crystal  symmetry  system  lab value  method  remark  result
CuInTe2  Pmn21  -  CuInTe2 (chalcopyrite, I-42d): Debye temperature 191 K (calorimetric, 0 K value, low-temperature specific heat)  PBEsol  -  elastic Debye temperature θ_D 186.0 K
BaSrCrTaO6  F-43m  at 6 GPa  -  HSE06  not the ground state  magnetization M 0.3 μB per atom
Sr₂TaNO₃  #63  -3.6% biaxial strain parallel to (010)  -  HSE03  -  calculated direct gap E_g,dir 1.585 eV
Pd₉AlIn₂  #71  +2.4% biaxial strain parallel to (001)  -  r2SCAN  -  calculated band gap 0.0 eV